Computed values

Formula, Symmetry, System, Method, Remark, κph at 300 K for a 20 nm phonon-boundary scattering length [W/m-K], κph at 300 K for a 100 nm phonon-boundary scattering length [W/m-K], κph at 300 K for a 1000 nm phonon-boundary scattering length [W/m-K]
3C-SiC, F-43m, "Ba on C's site, charge +4, no free-carrier scattering, 1e20 defects/cm³", HSE06 (partly with r2SCAN force constants) + T-matrix and Boltzmann transport, "the same calculation in r2SCAN missed its lab check on dopants that give free carriers; the defect's scattering is probably a little low; from a small supercell, whose images affect the defect strongly", 26.5, 55.2, 91.3